Relaxed structures from a DFT study of these cases:
- an N dangling bond (backed by three Ga) with added H near the interface of Si3N4 on GaN(1-100)
- an N dangling bond (backed by three Ga) near the interface of Si3N4 on GaN(1-100)

They can include metastable forms and reference structures, such as a clean host or a free molecule. Learned potentials proposed many of the starting structures, and made any amorphous part.

A periodic cell (Ga80H18N150Si50), relaxed in r2SCAN:
298
Lattice="12.7344 0 0 0 10.3688 0 -0.7444 -0.0573 24.4299" pbc="T T T"
H 7.711 9.911 -0.001
Ga 4.683 2.422 0.452
Ga 10.941 2.441 0.527
Ga 7.785 2.59 0.454
N 4.555 4.467 0.535
N 1.422 9.604 0.62
Ga 1.464 2.528 0.663
N 1.289 4.573 0.704
N 7.69 4.604 0.706
N 10.841 9.688 0.695
N 10.825 4.457 0.757
Ga 1.274 7.686 0.916
Ga 4.552 7.748 0.936
Ga 10.833 7.725 0.937
N 4.735 9.689 0.861
Ga 7.711 7.713 0.969
N 7.768 9.652 0.985
N 9.339 1.948 1.542
Ga 12.538 10.334 1.521
N 3.094 1.929 1.601
N 12.541 1.919 1.555
N 6.252 1.989 1.58
Ga 2.949 5.133 1.582
Ga 3.029 10.338 1.641
Ga 9.354 0.012 1.74
Ga 6.101 5.125 1.692
Ga 9.275 5.135 1.746
Ga 12.44 5.142 1.7
Ga 6.219 0.054 1.8
N 2.911 7.084 1.757
N 6.101 7.061 1.843
N 9.28 7.074 1.883
N 12.412 7.1 1.853
Ga 12.52 2.541 3.431
Ga 3.022 2.559 3.445
Ga 9.339 2.556 3.442
N 2.969 4.513 3.445
N 12.525 9.717 3.422
Ga 6.181 2.571 3.455
N 6.126 4.509 3.516
N 12.49 4.491 3.517
N 2.976 9.698 3.476
N 9.304 4.495 3.553
Ga 2.936 7.735 3.572
Ga 6.127 7.751 3.624
Ga 12.477 7.761 3.623
N 6.167 9.712 3.591
N 9.355 9.713 3.556
Ga 9.31 7.752 3.652
N 1.397 1.931 4.362
N 4.591 1.93 4.407
N 7.761 1.932 4.408
N 10.937 1.925 4.386
Ga 1.37 5.141 4.405
Ga 4.533 5.155 4.433
Ga 1.375 10.348 4.38
Ga 4.551 10.349 4.444
Ga 10.963 10.346 4.423
Ga 10.909 5.143 4.463
Ga 7.715 5.154 4.465
N 1.351 7.098 4.483
N 4.521 7.108 4.498
N 7.71 7.104 4.532
N 10.901 7.097 4.535
Ga 7.762 10.354 4.474
Ga 1.383 2.56 6.225
Ga 10.94 2.554 6.248
N 1.374 9.7 6.226
Ga 4.571 2.571 6.256
Ga 7.753 2.567 6.263
N 1.38 4.512 6.254
N 4.552 4.522 6.274
N 7.723 4.514 6.294
N 10.913 4.503 6.296
Ga 1.362 7.742 6.304
Ga 10.907 7.739 6.346
Ga 4.54 7.754 6.321
Ga 7.721 7.75 6.345
N 4.545 9.709 6.272
N 7.752 9.704 6.288
N 10.954 9.696 6.262
Ga 6.149 -0.015 7.17
N -0.197 1.918 7.182
N 2.967 1.932 7.167
N 6.157 1.94 7.197
N 9.354 1.921 7.175
Ga -0.214 5.135 7.195
Ga 9.314 5.143 7.224
Ga 2.963 5.156 7.203
Ga 6.137 5.163 7.223
N 2.949 7.108 7.222
N 6.125 7.116 7.248
N 9.307 7.095 7.246
N 12.51 7.09 7.221
Ga -0.194 10.332 7.187
Ga 2.948 10.347 7.174
Ga 9.356 10.337 7.172
Ga -0.19 2.535 9.043
Ga 2.969 2.584 9.011
Ga 6.165 2.598 9.043
Ga 9.363 2.554 9.025
N -0.208 4.486 9.031
N 2.98 4.533 9.049
Ga -0.242 7.725 9.043
Ga 2.951 7.753 9.046
N -0.181 9.68 9.023
N 2.954 9.707 9.007
N 6.152 9.729 8.984
N 9.35 9.675 8.981
N 6.146 4.536 9.061
N 9.3 4.501 9.061
Ga 9.287 7.723 9.078
Ga 6.132 7.771 9.08
Ga 4.553 0.031 9.872
Ga 7.769 -0.017 9.875
Ga 10.914 5.095 9.948
N 10.893 7.046 9.94
N 1.351 7.091 9.948
Ga 10.938 10.288 9.909
N 1.415 1.908 9.987
N 10.954 1.874 9.965
N 4.526 2 9.976
N 7.796 1.954 9.961
Ga 1.378 5.133 9.962
Ga 7.713 5.148 10.042
Ga 4.574 5.17 10.013
N 4.533 7.12 9.981
N 7.695 7.098 10.036
Ga 1.395 10.322 9.992
H 6.151 1.64 11.244
N 7.767 9.665 11.64
N 4.606 9.757 11.642
N 10.951 9.587 11.691
Ga 1.45 2.523 11.831
Ga 10.987 2.456 11.822
N 10.905 4.398 11.753
N 1.407 4.468 11.786
Ga 10.835 7.646 11.761
Ga 1.294 7.737 11.751
Ga 4.485 7.809 11.783
Ga 7.873 2.623 11.87
Ga 4.497 2.706 11.895
N 4.603 4.633 11.892
N 7.671 4.556 11.916
Ga 7.656 7.748 11.894
N 1.43 9.694 11.855
N 6.173 1.859 12.243
Ga 6.229 -0.003 12.579
N -0.302 6.962 12.636
Ga 9.36 10.139 12.623
Ga -0.234 4.963 12.711
N 2.849 7.106 12.711
N 9.4 1.732 12.799
N -0.095 1.849 12.754
Ga 9.347 4.971 12.798
Ga 2.933 5.179 12.777
N 9.278 6.946 12.774
Ga -0.229 10.245 12.755
Ga 3.141 10.329 12.766
N 6.002 7.37 12.942
N 3.022 1.926 12.988
Ga 6.125 5.298 13.058
H 11.962 9.894 14.141
Si 2.667 7.989 14.235
N 3.839 9.174 14.156
N 8.958 9.207 14.216
Si -0.298 7.423 14.303
N 9.305 3.885 14.374
N -0.309 4.043 14.351
N 3.167 4.348 14.42
Si 5.449 8.559 14.376
N 6.361 9.982 14.399
Si 9.588 2.195 14.522
Si -0.102 2.382 14.463
Si 9.279 7.551 14.451
N 1.054 8.455 14.619
Si 2.911 2.663 14.66
N 6.022 5.002 15.002
N 10.883 7.523 14.971
N 11.174 1.781 15.136
Si 7.877 10.053 15.199
N 1.4 2.146 15.402
N 0.29 6.286 15.418
Si 4.479 4.419 15.529
N 8.426 6.329 15.498
H 11.178 0.865 15.571
N 8.591 1.234 15.639
N 2.875 7.147 15.692
N 4.265 2.655 15.815
N 5.573 7.577 15.767
Si 9.181 4.688 15.859
Si -0.358 4.824 15.852
Si 6.765 6.312 16.043
H 10.94 7.303 15.959
Si 1.273 7.442 16.097
H 7.333 3.509 16.425
N 10.779 4.854 16.517
N 7.691 9.051 16.557
Si 4.19 7.113 16.698
H 6.714 8.812 16.701
N 2.228 0.108 16.897
N 8.247 3.567 16.879
N 4.262 5.37 16.991
Si 1.617 1.754 17.146
H 1.591 4.865 17.115
N 0.648 4.506 17.237
Si 8.648 1.892 17.304
Si 4.424 2.238 17.475
N 0.792 8.018 17.572
H 9.907 9.771 17.587
N 6.613 6.256 17.904
Si 1.038 9.719 17.852
N 12.044 9.95 17.941
N 4.784 0.595 18.03
Si 8.534 9.47 17.958
N 2.848 2.515 18.148
Si 10.861 5.346 18.126
N 3.84 8.096 18.085
Si 3.429 9.841 18.103
N 5.622 3.287 18.24
N 7.74 0.671 18.315
N 0.233 2.005 18.274
N 10.1 2.123 18.282
Si 5.371 5.088 18.254
N 10.899 7.041 18.303
Si 12.079 8.214 18.471
Si 11.499 1.05 18.709
Si 0.372 3.707 18.728
H 2.322 6.2 18.867
Si 6.209 0.274 19.033
N 9.331 5.135 18.977
N 8.46 8.08 18.972
N 11.578 4.23 19.246
N 2.085 9.847 19.239
Si 6.858 7.508 19.282
Si 9.964 3.525 19.417
Si 9.535 6.843 19.394
Si 3.415 6.998 19.417
N 6.04 9.004 19.415
N 4.754 5.847 19.711
Si 5.799 2.771 19.909
Si 2.761 2.884 19.868
N 1.571 4.169 19.92
H 7.512 4.354 19.893
N -0.15 8.361 20.081
H 5.324 8.93 20.133
N 11.04 0.45 20.362
N 6.016 1.175 20.512
N 4.317 3.263 20.509
Si 1.481 8.928 20.52
N 6.963 3.84 20.587
N 2.822 7.835 20.819
N 9.454 2.834 20.937
N 2.115 1.812 21.011
H 12.07 3.359 20.964
N 9.977 6.886 21.013
N 6.88 7.215 21.007
Si 4.774 4.797 21.118
H 10.69 6.18 21.219
Si 11.868 9.5 21.17
H 7.024 6.257 21.292
H 2.775 1.145 21.389
N -0.635 2.528 21.544
Si 1.743 4.98 21.47
Si 10.62 1.705 21.556
N 0.69 9.78 21.809
Si 8.026 3.234 21.881
N 3.344 5.207 21.885
Si 0.953 2.319 22.156
Si 5.886 1.009 22.299
N 1.153 6.392 22.36
Si 9.78 7.824 22.392
Si 6.932 8.262 22.444
H 11.555 3.894 22.482
Si 2.615 7.452 22.509
N 10.978 9.054 22.539
N 8.509 9.03 22.643
N 1.205 3.917 22.667
N 5.575 4.844 22.692
N 5.735 9.584 22.67
N 7.118 2.102 22.908
N 8.443 4.605 22.861
N 11.444 4.841 22.865
N 2.682 9.182 23.113
N 10.139 1.319 23.196
N 4.426 1.255 23.305
Si 0.322 5.197 23.432
Si 4.068 5.289 23.437
Si 9.83 10.019 23.388
Si 1.207 10.077 23.386
Si 6.987 5.332 23.53
Si 4.18 9.921 23.535
N 1.012 1.385 23.566
Si 9.946 5.156 23.585
N 9.889 6.819 23.739
N 3.739 6.923 23.685
N 6.889 7.029 23.654
H 0.011 6.801 24.097
